{"compound": "added carbon atom in amorphous MoN", "system": "in one cell, at the highest saddle of the easiest endless path, with nearby atoms Mo 1.91, N 1.95, Mo 2.07, Mo 2.22 Å away", "method": "r²SCAN", "remark": "a learned potential made the glass", "magnitude of the imaginary mode of C in a rigid host, lowest of three modes [cm⁻¹]": 341, "C local vibrational mode (LVM) frequency (middle of three, fixed host) [cm⁻¹]": 397, "carbon vibrational wavenumber in the fixed host (highest of three modes) [cm⁻¹]": 798}